Computed values

| Crystal | Space group | System | lab value | Method | Calculated Eg [eV] |
|---|---|---|---|---|---|
| In4Ga2PAs5 | C2 | - | - | PBE+D3(BJ) | 0.00 |
| HfZrSe4 | Pc | +1% biaxial strain in the (010) plane | - | HSE06@PBE | 1.69 |
| GaBAsSb | R3m, no. 160 | using the GaBPSb cell parameters | - | optB88-vdW | 0.00 |
| YBaCuFeO₅ | P4mm, no. 99 | - | - | PBE | 0.00 |
| Cd₂BeS₃ | P3m1, no. 156 | - | - | PBE0@PBE | 3.30 |
| RbAgBr₂ | P3̄m1, no. 164 | - | - | HSE03 | 3.29 |
| Nb₂RuFe | P4/mmm, no. 123 | - | - | r²SCAN | 0.00 |
| GaAl₂PAs₂ | P3m1, no. 156 | +2.25% biaxial strain in (0001), no Poisson relaxation | - | GW (G0W0 from PBE) | 1.37 |
| pyrite-type tin(IV) oxide | Pa3̄, no. 205 | - | SnO2 (P42/mnm): band gap 3.7 eV (n-type) | r²SCAN | 1.13 |
| La2ZnZr3O10 | I-4m2 | - | - | TPSS | 2.87 |
| ordered Hf₀.₂₅Ti₀.₇₅O₂ | C2/m, no. 12 | applied [001]–[010] shear of +1.2% | - | PBE | 1.91 |
| ordered Sr₀.₅Ca₀.₅O | P6̄m2, no. 187 | using the BaCaO₂ cell parameters | - | HSE06@PBE | 4.34 |